Computed values

According to r2SCAN+rVV10, a surface Ir atom (bonded to H and 9 Ir, and to Si of the adsorbate; 0.1 Å above the adsorbate-free surface's top heavy atom; one of 2 alike) beside reacted SiH2(NMe2)2 (split into C4H12N2Si (on Ir) and 2 × H (on Ir)) on bare Ir(111) (coverage 0.98 per nm²) (remark: other products may be lower) has a bond distance R(Ir–H) of 1.79 Å, a minimum Ir–Ir bond length of 2.72 Å, an upper end of the Ir–Ir bond-length range of 2.79 Å and a distance from surface Ir to the bonded Si atom of the adsorbate of 2.31 Å.